1. LaSbSrTe in R3m, No. 160: r2SCAN+rVV10 and r2SCAN (remark: signs depend on the cell's orientation) piezoelectric polarisation per unit strain, e$_{15}$ -0.10 C/m2, piezoelectric polarisation per unit strain, e$_{22}$ 0.08 C/m2, piezoelectric polarisation per unit strain, e$_{31}$ -0.01 C/m2, piezoelectric polarisation per unit strain, e$_{33}$ 0.03 C/m2
2. La$_{5}$Mo$_{4}$O$_{16}$ in P1, No. 1: r2SCAN+U and PBEsol+U (remark: signs depend on the cell's orientation) piezoelectric polarisation per unit strain, e$_{31}$ -0.12 C/m2, piezoelectric polarisation per unit strain, e$_{32}$ -0.08 C/m2, piezoelectric polarisation per unit strain, e$_{33}$ 0.19 C/m2, piezoelectric polarisation per unit strain, e$_{34}$ -0.12 C/m2, piezoelectric polarisation per unit strain, e$_{35}$ 0.01 C/m2, piezoelectric polarisation per unit strain, e$_{36}$ -0.02 C/m2
3. AgGaGeSe4 in I-4: r2SCAN+rVV10 and r2SCAN (remark: signs depend on the cell's orientation) piezoelectric polarisation per unit strain, e$_{14}$ 0.13 C/m2, piezoelectric polarisation per unit strain, e$_{15}$ -0.01 C/m2, piezoelectric polarisation per unit strain, e$_{31}$ 0.04 C/m2, piezoelectric polarisation per unit strain, e$_{36}$ 0.09 C/m2
4. Cu$_{2}$MgS$_{4}$Si in Pmn2$_{1}$, No. 31: r2SCAN (remark: signs depend on the cell's orientation) piezoelectric polarisation per unit strain, e$_{15}$ -0.10 C/m2, piezoelectric polarisation per unit strain, e$_{24}$ -0.12 C/m2, piezoelectric polarisation per unit strain, e$_{31}$ -0.19 C/m2, piezoelectric polarisation per unit strain, e$_{32}$ -0.16 C/m2, piezoelectric polarisation per unit strain, e$_{33}$ 0.37 C/m2